First-principles data

Sr4As2O (space group P21/m) | r²SCAN+rVV10 | hole mass (at 4° from c): 0.21 m_e | hole mass (along b): 1.8 m_e | hole mass (at 4° from the normal to the bc plane): 6.5 m_e
MgCoMn3O8 (space group R-3m) | r²SCAN+U | hole mass (in the ab plane): 2.7 m_e | hole mass (along c): 34 m_e
Sr2Am(PO4)2 (space group R-3m) | r2SCAN | hole mass (in the ab plane): 24 m_e
C14H9CuN6S (space group Ama2) | r²SCAN+rVV10 | hole mass (along b): 1.3 m_e | hole mass (along c): 1.4 m_e
LaYBr6 (space group C2/m) | r²SCAN+rVV10 | hole mass (at 2° from [10−1]): 1.8 m_e | hole mass (along b): 4.1 m_e | hole mass (at 2° from [101]): 4.3 m_e
Rb3La2HoTe6 (space group C2/m) | r²SCAN+rVV10 | hole mass (along a): 0.52 m_e | hole mass (along b): 0.52 m_e | hole mass (normal to the ab plane): 2.7 m_e
BaNbF6 (space group C2/m) | r2SCAN | hole mass (normal to the ab plane): 18 m_e
RbBiCoCl6 (space group C2) | r²SCAN+U+rVV10 | hole mass (along b): 5.5 m_e | hole mass (at 13° from c): 6.9 m_e | hole mass (at 13° from the normal to the bc plane): 8.8 m_e
Ca10V3O12(PO4)3F2 (space group P-6) | r2SCAN | hole mass (along c): 36 m_e
Cs2SrBr2Cl2 (space group I4/mmm) | r²SCAN+rVV10 | hole mass (in the ab plane): 4.7 m_e | hole mass (along c): 5.1 m_e
LiZn2Mn3O8 (space group C2/m) | r²SCAN+U | hole mass (at 12° from the normal to the bc plane): 1.0 m_e | hole mass (along b): 2.8 m_e | hole mass (at 12° from c): 3.4 m_e
Rb3Pm2DyO6 (space group C2/m) | r2SCAN | hole mass (at 8° from a): 2.2 m_e | hole mass (along b): 2.6 m_e | hole mass (at 8° from the normal to the ab plane): 4.6 m_e
lithium tetramolybdate (space group P-1) | r2SCAN | hole mass (at 15° from a): 3.1 m_e | hole mass (at 17° from the normal to the ac plane): 3.6 m_e
NaSnP (space group P3m1) | r²SCAN+rVV10 | hole mass (in the ab plane): 3.7 m_e | hole mass (along c): 0.19 m_e
CdBeSe2 (space group P-4m2) | r2SCAN | hole mass (in the ab plane): 0.60 m_e | hole mass (along c): 0.75 m_e
Ba3Cu2F12 (space group Pnnm) | r2SCAN | hole mass (along b): 20 m_e
Ca3TeO4Br2 (space group Amm2) | r2SCAN | hole mass (along b): 2.4 m_e | hole mass (along a): 2.8 m_e | hole mass (along c): 11 m_e
Rb2LiMnH6 (space group P-3m1) | r2SCAN | hole mass (along c): 36 m_e
CsHS2O6F2 (space group C2/c) | r2SCAN | hole mass (at 2° from c): 9.3 m_e | hole mass (at 2° from the normal to the bc plane): 17 m_e
C18H24CuN2O16S2 (space group P-1) | r²SCAN+rVV10 | hole mass (at 2° from the normal to the bc plane): 11 m_e
C10H6Cl3NO2S (space group P-1) | r²SCAN+rVV10 | hole mass (along a): 3.1 m_e | hole mass (at 5° from the normal to the ac plane): 24 m_e
Fr2HgF5 (space group P4/mmm) | r2SCAN | hole mass (along c): 0.47 m_e
ordered CaSn0.75Ge0.25N2 (space group R-3m) | r2SCAN | hole mass (in the ab plane): 1.1 m_e | hole mass (along c): 0.53 m_e
PbC4N6 (space group Pnma) | r2SCAN | hole mass (along a): 0.66 m_e | hole mass (along b): 4.7 m_e
Cs2PrErSe4 (space group P2/m) | r²SCAN+rVV10 | hole mass (along a): 0.53 m_e | hole mass (along b): 0.55 m_e | hole mass (normal to the ab plane): 3.4 m_e
LiAgPb2F6 (space group R-3) | r2SCAN | hole mass (in the ab plane): 16 m_e
Sr2Sb2Se5 (space group Ima2) | r²SCAN+rVV10 | hole mass (along b): 0.083 m_e | hole mass (along c): 0.16 m_e | hole mass (along a): 0.21 m_e
MnSe2O5 (space group Pbcn) | r²SCAN+U | hole mass (along a): 1.4 m_e | hole mass (along c): 1.6 m_e
Mg3FeO4 (space group C2/m) | r²SCAN+U | hole mass (along b): 10 m_e | hole mass (along a): 22 m_e
RhTeI (space group P21/m) | r²SCAN+rVV10 | hole mass (at 18° from [10−1]): 0.82 m_e | hole mass (along b): 0.85 m_e | hole mass (at 23° from the normal to the ab plane): 1.8 m_e
C13H11N3O3S (space group C2) | r²SCAN+rVV10 | hole mass (at 2° from a): 12 m_e | hole mass (along b): 12 m_e
SrBi7Ti6O24 (space group P1) | r2SCAN | hole mass (at 12° from b): 1.5 m_e | hole mass (at 11° from a): 3.3 m_e